Computed values

At the HSE06 level, Ag5CrF8 [Pnnm] shows a theoretical direct gap E_g^dir of 2.40 eV.